Calculated properties

According to DFT (r2SCAN), Ti3Ge (I4/mmm) has a lattice constant a of 3.873 Å, a lattice constant c of 8.568 Å, a density of 5.589 g/cm³ and a mean distance to the nearest neighbour of 2.738 Å.
At the hybrid DFT (HSE06) level, Al2PBi (I-42d, tetragonal) shows a lattice constant a of 5.909 Å, a lattice constant c of 11.67 Å, a density of 4.792 g/cm³, a mean distance to the nearest neighbour of 2.478 Å and a mean distance from Al to its 2 nearest neighbours of 2.399 Å.
At the hybrid DFT (HSE06) level, Zn2OS (I-42d, tetragonal) shows a lattice constant a of 4.997 Å, a lattice constant c of 9.897 Å, a density of 4.806 g/cm³, a mean distance to the nearest neighbour of 2.088 Å and a mean distance from Zn to its 2 nearest neighbours of 2.007 Å.
According to DFT (r2SCAN), Co4CuAgAl2 (Cmmm) (+4.5% biaxial strain in the (001) plane) has a lattice constant a of 5.506 Å, a lattice constant c of 5.170 Å, a density of 7.155 g/cm³, a mean distance to the nearest neighbour of 2.538 Å, a longest distance from Al to its first shell of neighbours of 2.753 Å and a strain normal to the (001) plane of -2.950 %.